Simulation summary

formula, space group, case, theory, remark, result
Gd2CoAl4Ge2, I4/mmm, "(101) surface, 8.0 Å film", HSE12s, -, "near-Fermi-level density of states (DOS, window half-width ≈ 0.2 eV) 0.264 states/eV per atom; spin polarization near EF 10.23 %; largest local spin magnetic moment μ_spin 7.190 Bohr magnetons"
calcium aluminum silicide Ca3Al2Si2, "Immm, No. 71", "(100) face, 10.2 Å thick film", r2SCAN, -, WF 3.9 eV
Rb4AuICl2, "P2/m, No. 10", "S incorporated on the Cl sublattice (site 2 of 2), on 1 of 8 sublattice sites", N12, doubtful: it includes the strain energy of another functional's geometry, ΔE_sub 3.4 eV
Fe-Pt-Cu compound Fe3Pt4Cu, "P4/mmm, No. 123", -, rMS-RPBEl, doubtful: it includes the strain energy of another functional's geometry, E_form -0.3 eV atom⁻¹
Cu8Li5Zn, C2/m, -, HSE06, -, "near-Fermi-level density of states (DOS, window half-width ≈ 0.4 eV) 0.236 states/eV per atom"
Zr-Pd-Sn compound ZrPdSn, "Pnma, No. 62", "(010) face, 6.8 Å thick film", HSE06, -, WF 4.4 eV
niobium gallium carbide Nb2GaC, "R-3m, No. 166", "(11-20) face, 6.2 Å thick film", HSE06, -, computed E_gap 0.0 eV
monoclinic Pt3Si, -, "Ir incorporated on the Pt sublattice (site 2 of 3), on 1 of 24 sublattice sites", HSEsol, -, "near-Fermi-level density of states (DOS, window half-width ≈ 0.4 eV) 0.253 states/eV per atom"